DFT results

Crystal, System, Functional, Remark, Core-level Cl 2p3/2 binding-energy shift (relative to Cl bonded to Cl in gaseous Cl2) [eV], Final-state (screening) part of the Cl 2p3/2 shift (relative to Cl bonded to Cl in gaseous Cl2) [eV]
monoclinic HfO2(001) hydroxylated to 7.6 bridged OH groups/nm², "Cl atom (bonded to Cl) of intact adsorbed Cl2, adsorbed at an areal density of 0.95/nm²", r2SCAN ΔSCF on r2SCAN+rVV10 geometries, "not checked against measurements; less sure, as electrons probably drifted into a level that the hole pulls down", -3.29, -2.52